{"compound": "orthorhombic SiS2", "space_group": "Ibam", "method": "PBE+D3(BJ)", "Hill-averaged shear modulus GH [GPa]": 7.79, "Young's modulus E in the Hill approximation [GPa]": 20.32, "Hill-averaged Poisson ratio": 0.305}
{"compound": "antifluorite rubidium telluride", "method": "PET-OMAD-S (machine-learned potential)", "Hill-averaged shear modulus GH [GPa]": 5.93, "Young's modulus E in the Hill approximation [GPa]": 15.34, "c11 [GPa]": 21.12, "c12 [GPa]": 8.04, "c44 [GPa]": 5.55, "Hill-averaged Poisson ratio": 0.294}